First-principles data

HSE06 hybrid DFT predicts that Au5ScS4 (P-1) (on the lattice of Au5AsS4) has a calculated E_g (direct) of 1.010 eV.

DFT-LDA gives Ga₅Al₃TeSe₇ (P3m1) a calculated E_g (direct) of 0.406 eV.

PET-OMat-S (machine-learned potential) predicts that Zr₃NbN (Pm-3m) has an incompressibility of 153 GPa.

DFT (PBEsol) gives Cs₃SeO₄F (I4/mcm) a shear modulus (VRH average) of 12.91 GPa, a Hill Young's modulus E_H of 33.16 GPa, a C11 of 37.20 GPa, a C12 of 16.62 GPa and a C13 of 20.23 GPa.

DFT (PBEsol) gives AlVO₃ (C2/m) (all spins aligned parallel) a mean atomic volume of 9.5 Å³/atom.

r2SCAN meta-GGA gives SrRuO₃ (SRO) (I4/mcm) ((100) plane strained biaxially by +2.4%) a unit cell dimension c of 8.184 Å, a mass density of 6.279 g/cm^3, a mean nearest-neighbor separation of 2.120 Å, a minimum distance from Sr to its nearest neighbors of 2.594 Å, a longest center-to-vertex distance in the Sr coordination polyhedron of 3.092 Å and a strain perpendicular to the (100) plane of -2.058 %. Measurements on unstrained SrRuO3 (orthorhombic, Pnma) find a density of 6.484 g/cm³.

DD-RSH-CAM gives BiSeBr (P21/m) (on the lattice of BiSeCl) a calculated E_g of 1.88 eV. When unstrained BiSeBr (Pnma) is measured, the optical gap is 1.54 eV (light polarised E perpendicular to c).

WC predicts that Sn5Si3 (P-4m2) has an E_form of 0.13 eV per atom.

HSE06 hybrid DFT predicts that chalcopyrite AGS ([100] axis strained uniaxially by +2%) has a calculated E_g of 2.27 eV. In the lab, unstrained AgGaS2 (chalcopyrite, I-42d) shows a band gap of 2.68 eV.

SCAN predicts that Mo2CrMn (Fm-3m) has a mean atomic volume of 13.2 Å³/atom.

HSE06 hybrid DFT gives Ag₂InSeS₂ (Cc) a calculated E_g of 0.00 eV.

RPA@r²SCAN predicts that Ru₃Pt (Imm2) has an E_form of 0.04 eV per atom.

r2SCAN meta-GGA gives PtRh₃Al (Imm2) (remark: without LO-TO splitting) a highest phonon wavenumber at q = 0 (without LO–TO splitting) of 268 1/cm.

DFT (PBEsol) gives Sc₅Ag₄Al (P4/mmm) a mean density of states in a window of roughly ±0.2 eV centred on E_F of 0.783 states/eV per atom, a shear modulus (VRH average) of 34.96 GPa, a Hill Young's modulus E_H of 92.82 GPa, a C11 of 112.7 GPa, a C12 of 75.94 GPa and a C13 of 79.21 GPa.

SevenNet-0 (machine-learned potential) gives MoCu₃ (Pmmn) an E_form of 0.20 eV per atom.

r2SCAN meta-GGA gives NaZnCdInS4 (P1) (P1 order with 60% unlike pairs) a mean atomic volume of 24.2 Å³/atom.